Simulation summary

PVS4 (C2/m), sheet, 1 layer by HSE06+D3(BJ) -> max. atomic spin moment ms 1.897 μ_B
TiAg2Al, (110) film, about 8 Å thick by WC -> max. atomic spin moment ms 1.196 μ_B
K2AuCoO4 (Amm2, no. 38) by HSE06 hybrid DFT -> max. atomic spin moment ms 1.744 μ_B
tavorite-type HFeSO5 by r2SCAN+rVV10 (remark: not the ground state) -> max. atomic spin moment ms 4.122 μ_B [measured: HFeSO5 (Pnma): ordered moment 4.55 μB (for Fe, 4.2 K, neutron powder diffraction)]
CoP2O7 (C2, no. 5) by BEEF-vdW (remark: doubtful: the moment doesn't fit the electron count, so bands are partly filled on this k-mesh) -> max. atomic spin moment ms 3.074 μ_B
MnSn4Te5 (I4, no. 79), (110) surface, film 13.8 angstroms in thickness by r2SCAN+rVV10 (remark: not the ground state) -> max. atomic spin moment ms 4.545 μ_B
MgFeCr4O8 (Imm2, no. 44) by HSEsol -> max. atomic spin moment ms 3.397 μ_B
In2MnZr2S6 (C2/m, no. 12), (010) surface, film 5.4 angstroms in thickness by HISS (remark: not the ground state) -> max. atomic spin moment ms 4.242 μ_B